We ran PBEsol on monoclinic HgMnSSe in Cm (+1.5% biaxial strain in the (001) plane) and found that its net magnetic moment is 0.00 μB/atom.
We ran MACE-MPA-0 (machine-learned potential) on tetragonal Pb<sub>2</sub>HfTiO<sub>6</sub> in P4/mmm and found that its lowest optical phonon at the zone centre (negative if imaginary) is -200.7 cm⁻¹.